DFT results

Within GGA-PBEsol, the HfZn₅Zr₄(110) surface (P4/mmm) (4.6-Å-thick slab) is found to have a theoretical band gap Eg of 0.0 eV.
Within PET-OMat-S (machine-learned potential), Cd₄NiPd₂ (I4/mmm) is found to have a heat of formation of -0.2 eV/atom.
CuPd₂Sc (I4/mmm) was studied in MACE-MPA-0 (machine-learned potential), where its VRH shear modulus G equals 49.85 GPa, its E_VRH equals 132.5 GPa, its elastic stiffness coefficient c11 equals 176.1 GPa, its elastic stiffness coefficient c12 equals 108.7 GPa, its elastic stiffness coefficient c13 equals 107.5 GPa and its elastic stiffness coefficient c33 equals 163.0 GPa.
Within r²SCAN, a neutral Sc self-interstitial in HfMgSc₁₄ (P4/mmm) (32-atom cell, chemical potentials of the pure elements) is found to have an energy of formation of 2.0 eV.
Within r2SCAN+D3(BJ), a neutral Te vacancy (site 1 of 4) in S₃SeSn₄Te₄ (P3m1) (36-atom host supercell) (remark: doubtful: the cells may differ in a second way, such as a distortion that only some of them made, so their differences needn't come from the stated change) is found to have an electronic DOS in a window of about ±0.4 eV centered on the Fermi energy of 0.214 states/eV per atom.
A Sb atom occupying a Se lattice site (site 2 of 10) in a sheet of Hf₃Se₁₀TiZr (1 out of 20) was studied in r2SCAN+D3(BJ)-ATM, where its substitution energy equals 2.7 eV.
Within HSE, a neutral Cd vacancy (site 4 of 5) in Cd₅HgSeTe₅ (P3m1) (36-atom cell, chemical potentials of the pure elements) (remark: doubtful: it includes the strain energy of another functional's geometry) is found to have an energy of formation of 3.3 eV.
Within HSE, a Nb atom occupying a W lattice site in O₄VW (P4̄2₁m) (dopant: Nb, 12.5%) (remark: doubtful: the cells may be in different spin or electronic states, so their differences needn't come from the stated change) is found to have a M_tot per cell of 23 μ_B.
Within LDA, the AuCoHf₂(010) surface (P2₁/m) (8.3-Å-thick slab) is found to have an electronic DOS in a window of about ±0.2 eV centered on the Fermi energy of 0.799 states/eV per atom.
The (001) surface of Nb2O2F3 (C2/c) (8.1 Å film) was studied in SOGGA, where its electronic DOS in a window of about ±0.2 eV centered on the Fermi energy equals 0.395 states/eV per atom.
Within r²SCAN, the (11-20) surface of Sr6Pt2Au (P-31m) (11.1 Å film) is found to have a surface energy σ of 0.6 J/m².
Within r²SCAN, the (010) surface of MgLa2ZrO6 (P21/c) (11.5 Å film) is found to have an ionization potential (IP) of 5.8 eV.
Within r²SCAN, the CoCu₄Pt₂(010) surface (Immm) (9.0-Å-thick slab) is found to have an electronic DOS in a window of about ±0.2 eV centered on the Fermi energy of 0.500 states/eV per atom, a near-EF spin polarization of -27.13 % and a maximum local spin moment of 2.284 μ_B.
Within GGA-PBEsol, a (001) slab of IrRh₂ (~11 Å thick, outermost Ir replaced by Pt) is found to have an average distance from each atom to its closest neighbor of 2.653 Å, a thickness between the outermost atoms of 9.420 Å and a nearest-neighbour separation between a substitutional atom and the host film of 2.664 Å.
A Sb atom occupying an In lattice site in In₂O₇Si₂ (C2/m) (1 out of 10) was studied in r²SCAN (remark: doubtful), where its substitution energy equals 2.1 eV.
A neutral Ca self-interstitial in Ca₂CdI₆ (P3̄1m) (27-atom cell, chemical potentials of the pure elements) was studied in r2SCAN+D3(BJ)-ATM (remark: doubtful: it includes the strain energy of another functional's geometry), where its energy of formation equals -0.4 eV.
OSn₂Ti₆ (Fm3̄m) was studied in LDA (remark: doubtful: it includes the strain energy of another functional's geometry), where its heat of formation equals -1.0 eV/atom.
A Ge atom occupying an Al lattice site in AlO₄V (P2/c) (1 out of 4) was studied in HSE, where its a-axis lattice constant equals 4.360 Å, its cell parameter along the b axis equals 5.388 Å, its unit-cell edge length c equals 4.674 Å, its mean dopant–neighbour distance over the 6 closest atoms equals 1.905 Å and its relative change in volume per atom equals 1.500 %.
AgAu₄In₄Pd₃ (P3m1) was studied in AM05, where its electronic DOS in a window of about ±0.4 eV centered on the Fermi energy equals 0.334 states/eV per atom.
A nanosheet of CdI₆Pb₂ (P3̄1m) (1L) was studied in HSE12, where its theoretical band gap Eg equals 3.6 eV.
Ag4Sn (I4/m) was studied in GGA-PBEsol, where its electronic DOS in a window of about ±0.4 eV centered on the Fermi energy equals 0.283 states/eV per atom, its VRH shear modulus G equals 26.13 GPa, its E_VRH equals 72.40 GPa, its elastic stiffness coefficient c11 equals 133.1 GPa, its elastic stiffness coefficient c12 equals 88.58 GPa and its elastic stiffness coefficient c13 equals 94.75 GPa.
Within PET-OMat-S (machine-learned potential), IrRh₃Ta₁₂ (Fm3̄) is found to have a volume of 17 Å³ per atom.
CrMo₂N₆W₂Zr (P312) was studied in r²SCAN (remark: doubtful: it includes the strain energy of another functional's geometry), where its mixing energy relative to ZrW₂Mo₃N₆ and ZrW₂Cr₃N₆ in the P312 structure equals 54.31 meV atom⁻¹.
BaCaNSbZn (P2₁/m) was studied in optB88-vdW, where its harmonic mean of the directional hole effective masses equals 0.204 m_e.